Calculated properties

r2SCAN meta-GGA gives CaMn<sub>2</sub>Bi<sub>2</sub> (10-11) (space group P-3m1, #164) an ionization potential of 4.18 eV.

r²SCAN+U predicts that Ba<sub>5</sub>Y<sub>8</sub>Mn<sub>4</sub>O<sub>21</sub> (110) (space group I4/m, #87) has an ionization potential of 2.93 eV.

r2SCAN meta-GGA gives Ca<sub>2</sub>CdZnS<sub>4</sub> (102) (space group I-42m, #121) an ionization potential of 5.51 eV.

r²SCAN+rVV10 predicts that the (110) surface of zinc-blende GaSb (space group F-43m) has an ionization potential of 4.68 eV. Experimentally, the (110) surface of GaSb (F-43m) has an ionisation energy of 4.76 eV (single crystal, (110) face, photoelectric threshold).

r2SCAN meta-GGA predicts that GeSi<sub>2</sub>O<sub>6</sub> (001) (space group C2, #5) has an ionization potential of 8.85 eV.

r2SCAN meta-GGA gives zircon-type thulium vanadate (100) (remark: 4f levels left out) an ionization potential of 7.66 eV.

r²SCAN+rVV10 gives the (10-1) surface of PrBi3Se6 (space group P21/m) (remark: 4f levels left out) an ionization potential of 4.50 eV.

r2SCAN meta-GGA gives the (110) surface of CuMg2GaS4 (space group Pmn21) an ionization potential of 5.34 eV.